{"compound": "Ti-N bond-breaking reaction in wet etching of an oxidized titanium nitride surface (modeled as the cluster TiF3-NHTi(OH)3) by aqueous OH⁻", "system": "3 extra explicit H2O, [etchant] = 1 M, hydrolysis pathway", "method": "B3LYP-D4/C-PCM", "remark": "this method missed its lab check; rough, as its top isn't a saddle; the metal has fewer neighbors than in many solids, so may react far more easily than its film; the metal may hold too few waters; ωB97M-V's barriers on metals are below measured ones; forms with a further bridge, which can be much lower, were left out", "Gibbs energy rise at 25 °C (between the two points that set ωB97M-V's barrier) [kJ/mol]": 7.5}
{"compound": "the aqueous cleavage of the Ge-H bond of GeH2(GeH3)-H (a cluster model of germanium) by water (helped by H3PO4)", "system": "3 further explicit waters, etchant at 1 mol/L, direct path with no adduct", "method": "B3LYP-D4/C-PCM", "remark": "this method missed its lab check; ωB97M-V's barriers for Ge and SiGe are far above those from measured etch rates", "Gibbs energy rise at 25 °C (between the two points that set ωB97M-V's barrier) [kJ/mol]": 145.4}
{"compound": "NH3-promoted aqueous Ge-Ge hydrolysis in germanium modeled as the GeH2(OH)-GeH3 cluster", "system": "plus 3 explicit H2O, etchant conc. 1 M, proceeding associatively", "method": "B3LYP-D4/C-PCM", "remark": "this method missed its lab check; ωB97M-V's barriers for Ge and SiGe are far above those from measured etch rates", "Gibbs energy rise at 25 °C (between the two points that set ωB97M-V's barrier) [kJ/mol]": 113.3}
{"compound": "the aqueous cleavage of the Zr-N bond of Zr(OH)3-NHZr(OH)3 (a cluster model of the oxidised surface of a nitride of Zr) by HF with H3O⁺", "system": "3 further explicit waters, etchant at 1 mol/L, its parts already together, a path on which the metal first binds the new group", "method": "B3LYP-D4/C-PCM", "remark": "this method missed its lab check; the metal has fewer neighbors than in many solids, so may react far more easily than its film; the metal may hold too few waters; ωB97M-V's barriers on metals are below measured ones; forms with a further bridge, which can be much lower, were left out", "Gibbs energy rise at 25 °C (between the two points that set ωB97M-V's barrier) [kJ/mol]": 66.5}
{"compound": "the aqueous cleavage of the In-P bond of In(OH)2(H2O)-PH2 (a cluster model of InP) by OH⁻", "system": "4 further explicit waters, etchant at 1 mol/L, hydrolysis", "method": "B3LYP-D4/C-PCM", "remark": "this method missed its lab check; the metal has fewer neighbors than in many solids, so may react far more easily than its film; the metal may hold too few waters; ωB97M-V's barriers on metals are below measured ones", "Gibbs energy rise at 25 °C (between the two points that set ωB97M-V's barrier) [kJ/mol]": 124.3}
{"compound": "attack of water on Si(OH)3-OSn(OH)3 (a cluster representing tin silicate) that breaks the Si–O bond in aqueous solution", "system": "3 additional explicit water molecules, pure water, associative mechanism", "method": "B3LYP-D4/C-PCM", "remark": "this method missed its lab check; the metal has fewer neighbors than in many solids, so may react far more easily than its film; the metal may hold too few waters; forms with a further bridge, which can be much lower, were left out", "Gibbs energy rise at 25 °C (between the two points that set ωB97M-V's barrier) [kJ/mol]": 77.1}
{"compound": "the aqueous cleavage of the Ge-O bond of Ge(OH)3-OGe(OH)3 (a cluster model of GeO2) by HF2⁻", "system": "2 further explicit waters, etchant at 1 mol/L, associative path", "method": "B3LYP-D4/C-PCM", "remark": "this method missed its lab check", "Gibbs energy rise at 25 °C (between the two points that set ωB97M-V's barrier) [kJ/mol]": 26.4}
{"compound": "aqueous hydrolysis of the silicon model compound Si(OH)3-SiH2F at the Si-Si bond", "system": "3 additional explicit water molecules, pure water, associative mechanism", "method": "B3LYP-D4/C-PCM", "remark": "this method missed its lab check", "Gibbs energy rise at 25 °C (between the two points that set ωB97M-V's barrier) [kJ/mol]": 103.3}
{"compound": "Ge-O bond cleavage of GeH3-OH by aqueous OH⁻", "system": "plus 3 explicit H2O, etchant conc. 1 M, proceeding associatively", "method": "B3LYP-D4/C-PCM", "remark": "this method missed its lab check", "Gibbs energy rise at 25 °C (between the two points that set ωB97M-V's barrier) [kJ/mol]": 40.8}
{"compound": "Ti–O bond cleavage in Ti(OH)3-OTi(OH)3 (a cluster model of TiO2) by HF in aqueous solution", "system": "no further explicit waters, etchant at 1 mol/L, a path on which the metal first binds the new group", "method": "B3LYP-D4/C-PCM", "remark": "this method missed its lab check; the metal has fewer neighbors than in many solids, so may react far more easily than its film; the metal may hold too few waters; ωB97M-V's barriers on metals are below measured ones; forms with a further bridge, which can be much lower, were left out", "Gibbs energy rise at 25 °C (between the two points that set ωB97M-V's barrier) [kJ/mol]": 60.3}
{"compound": "the aqueous cleavage of the Si-O bond of Si(OH)3-OH by water (helped by F⁻)", "system": "3 further explicit waters, etchant at 1 mol/L, associative path", "method": "B3LYP-D4/C-PCM", "remark": "this method missed its lab check", "Gibbs energy rise at 25 °C (between the two points that set ωB97M-V's barrier) [kJ/mol]": 82.9}
{"compound": "Si–Si bond rupture in aqueous medium with F⁻ as the etching species (silicon represented by the cluster Si(OH)3–SiH(SiH3)2)", "system": "plus 3 explicit H2O, etchant conc. 1 M, proceeding associatively", "method": "B3LYP-D4/C-PCM", "remark": "this method missed its lab check", "Gibbs energy rise at 25 °C (between the two points that set ωB97M-V's barrier) [kJ/mol]": 51.1}